Simulation summary

amorphous InGaZnO4, O atom (bonded to 2 In and 2 Ga; 3.10 Å from the defect) at an O vacancy (charge 0; the missing O was bonded to 1 Ga and 3 Zn; nearest metals Zn at 1.7 Å, Zn at 1.8 Å, Ga at 1.8 Å, Zn at 2.6 Å and In at 3.4 Å) by HSE06 on r²SCAN geometries (remark: such values missed their lab check; a learned potential made the glass) => ¹⁷O NMR quadrupolar coupling parameter C_Q -3.47 MHz